DFT results

amorphous Zr0.63Hf0.32La0.05O1.98 was studied in r²SCAN with HSE06's shift (remark: a learned potential made the glass), where its calculated Tauc optical gap equals 5.23 eV and its RI at 633 nm equals 2.145. Within r²SCAN+rVV10, amorphous Ge8Te60Se32 (remark: a learned potential made the glass) is found to have a gravimetric density of 5.206 g/cc, a modulus of elasticity of 17.4 GPa, an average coordination number Z of 2.30, an average bond length of 2.644 Å and a formation energy per atom of 0.0430 eV per atom. amorphous Zn0.5Hf0.28In0.22O1.39 was studied in r²SCAN+rVV10 (remark: a learned potential made the glass), where its gravimetric density equals 7.210 g/cc, its modulus of elasticity equals 108 GPa, its mean cationic coordination number ⟨CN⟩ equals 5.12, its average bond length equals 2.069 Å and its formation energy per atom equals -2.34 eV per atom. amorphous Ta0.74Te0.26O2.37 was studied in r²SCAN+rVV10 (remark: a learned potential made the glass), where its gravimetric density equals 6.925 g/cc, its modulus of elasticity equals 72.8 GPa, its mean cationic coordination number ⟨CN⟩ equals 5.21, its average bond length equals 1.952 Å and its formation energy per atom equals -2.57 eV per atom. Within r²SCAN with HSE06's shift, amorphous Ge0.47As0.16Se0.37 (remark: a learned potential made the glass; this method failed a lab check: Tauc gap, between like materials) is found to have a calculated Tauc optical gap of 0.697 eV. amorphous Ge0.17Si0.41Te0.42 was studied in r²SCAN+rVV10 (remark: a learned potential made the glass), where its gravimetric density equals 4.397 g/cc, its modulus of elasticity equals 38.2 GPa, its average coordination number Z equals 3.15, its average bond length equals 2.504 Å and its formation energy per atom equals 0.0893 eV per atom. amorphous Al0.57Y0.33Hf0.1O1.55 was studied in r2SCAN (remark: a learned potential made the glass), where its dielectric constant κ (static) equals 12.5. Within r2SCAN, amorphous Hf0.55Si0.45O2 (remark: a learned potential made the glass) is found to have a dielectric constant κ (static) of 9.88. Within r²SCAN+rVV10, amorphous Sn0.38In0.32Si0.3O1.84 (remark: a learned potential made the glass) is found to have a gravimetric density of 5.358 g/cc, a modulus of elasticity of 92.5 GPa, a mean cationic coordination number ⟨CN⟩ of 5.13, an average bond length of 1.993 Å and a formation energy per atom of -2.11 eV per atom. Within r²SCAN with HSE06's shift, amorphous Nb0.59Zr0.41O2.29 (remark: a learned potential made the glass) is found to have a calculated Tauc optical gap of 4.29 eV and a RI at 633 nm of 2.190. Within r2SCAN, amorphous In0.41Zn0.4Hf0.19O1.4 (remark: a learned potential made the glass) is found to have a dielectric constant κ (static) of 16.6. amorphous In0.36Sn0.34Si0.3O1.82 was studied in r²SCAN+rVV10 (remark: a learned potential made the glass), where its gravimetric density equals 5.353 g/cc, its modulus of elasticity equals 97.4 GPa, its mean cationic coordination number ⟨CN⟩ equals 5.20, its average bond length equals 1.998 Å and its formation energy per atom equals -2.12 eV per atom. Within r²SCAN with HSE06's shift, amorphous Ge0.41As0.2Te0.39 (remark: a learned potential made the glass; this method failed a lab check: Tauc gap, between like materials) is found to have a calculated Tauc optical gap of 0.454 eV. amorphous Ge0.36S0.64 was studied in r²SCAN with HSE06's shift (remark: a learned potential made the glass), where its RI at 1550 nm equals 2.190. amorphous Ge0.26Si0.33Se0.41 was studied in r²SCAN+rVV10 (remark: a learned potential made the glass), where its gravimetric density equals 3.922 g/cc, its modulus of elasticity equals 43.5 GPa, its average coordination number Z equals 3.18, its average bond length equals 2.386 Å and its formation energy per atom equals -0.114 eV per atom. amorphous In0.69Ge0.26Sn0.05O1.66 was studied in r2SCAN (remark: a learned potential made the glass), where its dielectric constant κ (static) equals 13.8. amorphous La0.54Y0.24Al0.22O1.5 was studied in r²SCAN with HSE06's shift (remark: a learned potential made the glass), where its calculated Tauc optical gap equals 5.27 eV and its RI at 633 nm equals 1.978. amorphous aluminum strontium silicon oxynitride (Sr/(Al+Sr+Si) = 0.17, Si/(Al+Sr+Si) = 0.11, N/(N+O) = 0.45) was studied in r2SCAN (remark: a learned potential made the glass), where its dielectric constant κ (static) equals 9.36. amorphous As0.5Te0.26Se0.24 was studied in r²SCAN+rVV10 (remark: a learned potential made the glass), where its gravimetric density equals 4.924 g/cc, its modulus of elasticity equals 18.7 GPa, its average coordination number Z equals 2.51, its average bond length equals 2.536 Å and its formation energy per atom equals 0.0597 eV per atom. Within r²SCAN+rVV10, amorphous Zn0.68In0.32Ox (remark: a learned potential made the glass) is found to have a gravimetric density of 6.110 g/cc, a modulus of elasticity of 96.4 GPa, a mean cationic coordination number ⟨CN⟩ of 4.59, an average bond length of 2.052 Å and a formation energy per atom of -1.61 eV per atom. Within r2SCAN, amorphous Ge34As10Se28Te28 (remark: a learned potential made the glass) is found to have a dielectric constant κ (static) of 16.6. Within r²SCAN+rVV10, a-La-Ti-Zr-Si-O (cation ratio La:Ti:Zr:Si = 55:30:10:5) (remark: a learned potential made the glass) is found to have a gravimetric density of 5.371 g/cc, a modulus of elasticity of 85.9 GPa, a mean cationic coordination number ⟨CN⟩ of 6.31, an average bond length of 2.288 Å and a formation energy per atom of -3.62 eV per atom. amorphous Ta0.71Ti0.29O2.35 was studied in r²SCAN with HSE06's shift (remark: a learned potential made the glass), where its calculated Tauc optical gap equals 4.38 eV and its RI at 633 nm equals 2.199. amorphous Si74Sr26 oxynitride with 73% N was studied in r²SCAN with HSE06's shift (remark: a learned potential made the glass), where its calculated Tauc optical gap equals 4.47 eV and its RI at 633 nm equals 1.907.